{"formula": "4H-SnS2", "case": "free-standing 2D crystal, 1 monolayer", "xc": "HSE06@PBE", "calculated lowest direct band-gap energy E_dir [eV]": 2.648, "observed": "bulk SnS2 (CdI2 type (C6), P-3m1): smallest direct gap = 2.88 eV (direct transition, optical absorption)"}
{"formula": "trigonal InGa2SbAs2", "sg": "P3m1, No. 156", "case": "(11-20) facet, t_film = 8.6 Å", "xc": "HSE06 hybrid DFT", "calculated lowest direct band-gap energy E_dir [eV]": 1.448}
{"formula": "wurtzite Si0.5Ge0.5", "xc": "HSE06@PBE", "calculated lowest direct band-gap energy E_dir [eV]": 1.043}
{"formula": "Ca2SbBr", "sg": "P-6m2", "case": "(11-20) surface, 7.9 Å film", "xc": "SCAN", "calculated lowest direct band-gap energy E_dir [eV]": 1.651}
{"formula": "Pb3SSeTe", "sg": "I4mm", "case": "(100) surface, 4.4 Å film", "xc": "DFT (PBE)", "calculated lowest direct band-gap energy E_dir [eV]": 1.393}
{"formula": "rhombohedral ordered Ba0.5Sr0.5FI", "sg": "R-3m, No. 166", "case": "(11-20) facet, t_film = 6.4 Å", "xc": "DFT (PBEsol)", "calculated lowest direct band-gap energy E_dir [eV]": 3.240}
{"formula": "rhombohedral NaYS2", "sg": "R-3m, No. 166", "case": "(11-20) facet, t_film = 9.8 Å", "xc": "HSE06@PBE", "calculated lowest direct band-gap energy E_dir [eV]": 3.038}
{"formula": "InGaAlP3", "sg": "Imm2", "case": "(010) surface, 5.9 Å film", "xc": "HSE06@PBE", "calculated lowest direct band-gap energy E_dir [eV]": 1.464}
{"formula": "tetragonal ordered Sc0.5In0.5N", "sg": "I41/amd, No. 141", "case": "(001) facet, t_film = 4.5 Å", "xc": "DFT (PBEsol)", "remark": "doubtful: the gap is so narrow that the bands may be crossed or inverted", "calculated lowest direct band-gap energy E_dir [eV]": 0.579}
{"formula": "wurtzite CdSe", "xc": "HSEsol", "calculated lowest direct band-gap energy E_dir [eV]": 1.604, "observed": "band gap = 1.74 eV (α, 298 K)"}
{"formula": "PtSSe", "sg": "P-3m1", "case": "sheet, 2 layers", "xc": "revPBE", "remark": "doubtful", "calculated lowest direct band-gap energy E_dir [eV]": 0.880}
{"formula": "orthorhombic Sn3ZnO4", "sg": "Pmm2, No. 25", "xc": "PBE+D3(BJ)", "calculated lowest direct band-gap energy E_dir [eV]": 1.735}